Computed values

Task: estimate the r2SCAN+rVV10 result for bare TiO₂-terminated tetragonal SrTiO₃(001) after adsorption of 0.8 HCl per nm² (surface unit cell of 1.21 nm²) (remark: from a provisional projection).
Answer: mean ICOHP of the intact back bonds to Sr, Ti before the modification (surface O bonded to 1 H of the added atoms) -2.64 eV and mean ICOHP of the intact back bonds to Sr, Ti after the modification (surface O bonded to 1 H of the added atoms) -1.51 eV